DFT results

## C11b-WSi₂ (103)[010] STGB with interstitial C, lowest-energy interstitial site, one solute atom per 1.00 nm²
r²SCAN results
remark: not checked against measurements
segregation energy from an interstitial site in bulk WSi2 (negative if bound): -2.84 eV